Calculated properties

With HSE06, we obtain for an As_i center in zincblende GeSi (remark: a lower state may be missing; this method missed its lab check) a maximum stable charge state of 1 e and a lower limit of the stable charge states of -1 e.
With r2SCAN+rVV10 with HSE06 band edges, we obtain for a Ga_As center in monoclinic As2Se3 (No. 14) (4e position, CN = 3 (Se), average neighbour distance 2.42 Å) (remark: a further charge may be stable; a charge may not be stable) a maximum stable charge state of 0.00 e.
Calculations on a Sb_Cd center in zincblende CdS (No. 216) with r2SCAN with HSE06 band edges (remark: a further charge may be stable; a charge may not be stable) yield a maximum stable charge state of 3 e.
With DD-RSH-CAM, we obtain for an Au_Si center in Si2ON2 (No. 36) (remark: the carriers may be the host's own; a charge may not be stable; a further charge may be stable) a maximum stable charge state of 3 e.
With HSE06, we obtain for a Ta_i center in CdI2-type HfS2 (remark: a lower state may be missing; this method missed its lab check) a maximum stable charge state of 5 e and a lower limit of the stable charge states of 0.00 e.
With HSE06, we obtain for a Zn_i center in zincblende InP (No. 216) (remark: a lower state may be missing; a further charge may be stable; this method missed its lab check) a maximum stable charge state of 2 e and a lower limit of the stable charge states of 0.00 e.
With HSE06, we obtain for Zr on Zn's site in zinc-blende ZnSe (F-43m) (remark: a further charge may be stable) a maximum stable charge state of 2 e and a lower limit of the stable charge states of 0.00 e.
With DD-RSH-CAM, we obtain for a Cl_i center in cubic ZnTe (remark: a lower state may be missing; this method missed its lab check) a maximum stable charge state of 1 e and a lower limit of the stable charge states of -1 e.
With r2SCAN with HSE06 band edges, we obtain for a Si_Al center in rhombohedral perovskite AlLaO3 (remark: a further charge may be stable; this method missed its lab check) a maximum stable charge state of 1 e and a lower limit of the stable charge states of 0.00 e.
With HSE06, we obtain for a Mg_i center in β-Si3N4 (remark: a lower state may be missing; a further charge may be stable; this method missed its lab check) a maximum stable charge state of 2 e and a lower limit of the stable charge states of 0.00 e.
Calculations on Re on Si's site in diamond cubic Si (Fd-3m) with HSE06 (remark: a charge may not be stable) yield a maximum stable charge state of 1 e.
Calculations on P on O's site in β-Ga2O3 (C2/m) (on the 4i site with 3 Ga neighbours at a mean 1.87 Å) with DD-RSH-CAM (remark: a further charge may be stable; this method missed its lab check) yield a maximum stable charge state of 5 e and a lower limit of the stable charge states of -1 e.
With HSE06, we obtain for Sn on Sr's site in cubic SrTiO3 (Pm-3m) (remark: a further charge may be stable) a maximum stable charge state of 2 e and a lower limit of the stable charge states of 0.00 e.
With r2SCAN+rVV10 with HSE06 band edges, we obtain for a H_Sb center in zincblende InSb (remark: a lower state may be missing; a charge may not be stable; a further charge may be stable; this method missed its lab check) a maximum stable charge state of 2 e.
With DD-RSH-CAM, we obtain for a Ni_Sn center in tetragonal rutile SnO2 (remark: this method missed its lab check) a maximum stable charge state of 2 e and a lower limit of the stable charge states of -2 e.
Calculations on a Co_i center in B3 AlP with DD-RSH-CAM (remark: a lower state may be missing; a further charge may be stable; this method missed its lab check) yield a maximum stable charge state of 2 e and a lower limit of the stable charge states of 0.00 e.